We ran r²SCAN+rVV10 with HSE06 band edges on Cmcm ZrGe2(001) on Cm B4C(010), fit 2 (remark: this method failed a lab check: a barrier's change between two metals on one substrate) and found that its electron barrier height is 1.98 eV and its hole barrier height is 1.80 eV.
When the TaC(100)/NaHoS2(10-11) interface is calculated with r²SCAN+rVV10 with HSE06 band edges (remark: this method failed a lab check: a barrier's change between two metals on one substrate; 4f levels left out), the electron barrier height is 0.645 eV and the hole barrier height is 2.47 eV.
We ran r²SCAN+rVV10 with HSE06 band edges on Pd(001) on In2O3(01−12) (corundum structure) and found that its electron barrier height is 0.340 eV.
When Al on Ge is measured, the Schottky barrier for electrons is 0.48 eV (single crystal, cleaved surface) and the Schottky barrier for holes is 0.18 eV (interface Fermi level relative to valence band maximum). We ran r²SCAN+rVV10 with HSE06 band edges on the Al(100)/Ge(100) interface (remark: this method failed a lab check: a barrier's change between two metals on one substrate) and found that its electron barrier height is 0.560 eV and its hole barrier height is 0.111 eV.